Simulation summary

* Nb10Ga3Sn3 (P1), neutral Ga vacancy (next to 2 Ga and 8 Nb), 32-atom cell: HSE06 hybrid DFT density of states within about 0.4 eV of the Fermi level 0.502 states/eV per atom
* Bi1 Sc5 Se4 (Immm), neutral vacancy on the Sc sublattice (site 2 of 3), 30-atom cell: DFT-LDA density of states within about 0.4 eV of the Fermi level 0.533 states/eV per atom